Task: estimate the r2SCAN meta-GGA result for PdTeSe (space group Pmn21).
Answer: formation energy -0.29 eV/atom

Q: What does DFT (PBEsol) give for Mg4ZnCdS6 (space group C2/m, No. 12) (at 10 GPa) (remark: without LO-TO splitting)?
A: The highest zone-center phonon is 414 cm-1.

Q: What does HSE06 hybrid DFT give for ZrSiP2 (space group Pm, No. 6)?
A: The formation energy is -0.87 eV/atom.

Q: What does DFT-LDA give for Rb2SO2F4 (space group I4/mmm, No. 139)?
A: The electron effective mass is 0.76 m_e.